Simulation summary

| Formula | System | Functional | Remark | Resistance per length (8 nm wide trench) [Ω/μm] | Resistance per length (10 nm wide trench) [Ω/μm] | Resistance per length (15 nm wide trench) [Ω/μm] | Resistance per length (20 nm wide trench) [Ω/μm] | Resistance per length (50 nm wide trench) [Ω/μm] | Resistance per length (12 nm wide trench) [Ω/μm] |
|---|---|---|---|---|---|---|---|---|---|
| polycrystalline hcp Ru interconnect line with a 1 nm nonconducting liner | trench twice as deep as wide, 295 K, diffuse walls, grains as long as the conductor is wide | r²SCAN + a Boltzmann-Landauer line model | not checked against measurements; some of the line model's inputs missed their lab checks; the functionals differ widely on the bulk resistivity; the grain boundaries' resistance may not be converged | 2680 | 1300 | 388 | 176 | 18.2 | 743 |